Simulation summary

Within DFT-HSE06, CrAlB (P2/m) is found to have an average DOS within approximately ±0.4 eV of the Fermi level of 0.408 states/eV per atom.
ordered CaZn$_{0.5}$Cd$_{0.5}$As$_{0.5}$P$_{0.5}$ (Pm) was studied in DFT-r2SCAN, where its E$_{form}$ equals -0.85 eV atom⁻¹.
The (110) surface of Cs2KInCl6 (Fm-3m) (7.7 Å film) was studied in DFT-PBEsol, where its surface energy equals 0.14 J/m2.
Within r2SCAN-L, Ga substituting for Au (next to 4 In and 4 Sb) in Au3In3BiSb2 (P3m1) (1 in 12) (remark: doubtful) is found to have an average DOS within approximately ±0.4 eV of the Fermi level of 0.389 states/eV per atom.
The (10-10) surface of W6Ag (R-3) (10.3 Å film) was studied in DFT-r2SCAN, where its avg. NN distance r$_{NN}$ equals 2.630 Å, its slab thickness between the outermost nuclei equals 9.341 Å and its shortest interatomic distance equals 2.508 Å.
A neutral N antisite on the P site ($\mathrm{N_{P}}$) (next to 4 Al) in Al$_{2}$Ga$_{3}$N$_{2}$P$_{3}$ (I$\bar{4}$m2) (50-atom supercell, elemental reference states) was studied in PET-OMat-S (machine-learned potential), where its defect formation enthalpy ΔH$_{f}$ equals -1.08 eV.
Within DFT (LDA), the YCa$_{8}$ (001) surface (I4/mmm) (film 10.9 angstroms in thickness) is found to have an E$_{vac}$ − E$_{F}$ of 2.63 eV.
A neutral Pt vacancy ($\mathrm{V_{Pt}}$) (site 1 of 4) in AlPt$_{9}$Nb$_{2}$ (P4/mmm) (24-atom supercell, elemental reference states) was studied in r2SCAN+SOC (remark: doubtful: it includes the strain energy of another functional's geometry), where its defect formation enthalpy ΔH$_{f}$ equals 1.37 eV.
A neutral C interstitial ($\mathrm{C_{i}}$) in ordered Ge$_{0.5}$Si$_{3.5}$C (R3m) (calculated in a cell of 30 atoms) was studied in WC, where its average DOS within approximately ±0.4 eV of the Fermi level equals 0.135 states/eV per atom.
Within r2SCAN+D3(BJ)-ATM, the PdNbSi (010) surface (Pnma) (film 3.7 angstroms in thickness) is found to have an average DOS within approximately ±0.2 eV of the Fermi level of 0.708 states/eV per atom.
A Ga dopant on a Mn site ($\mathrm{Ga_{Mn}}$) in CrMnF$_{5}$ (C2/c) (site fraction 1/4) was studied in DFT-r2SCAN, where its net magnetic moment of the simulation cell (spin only) equals 28 μ_B and its maximum local spin moment equals 4.331 μ_B.
The (100) surface of SrNbNO2 (I4cm) (5.5 Å film) was studied in SevenNet-0 (machine-learned potential), where its surface energy equals 0.78 J/m2.
the TiZrN (001) surface (C2/m) (film 9.9 angstroms in thickness) was studied in DFT-PBEsol, where its surface energy equals 2.07 J/m2.
Within rSCAN, CaF2 (Fm-3m) is found to have a m$_{h}$* (harmonic average over directions) of 2.034 m_e.
Within MACE-MPA-0 (machine-learned potential), ordered Lu$_{2}$Sn$_{0.5}$Ge$_{0.5}$Te (I$\bar{4}$) is found to have a volume per atom of 37.7 Å^3/atom.
Within DFT-r2SCAN, a neutral Sn antisite on the Pt site ($\mathrm{Sn_{Pt}}$) (site 2 of 2) in SnPt$_{2}$La$_{5}$ (Fmmm) (calculated in a cell of 32 atoms) is found to have an average DOS within approximately ±0.4 eV of the Fermi level of 0.990 states/eV per atom.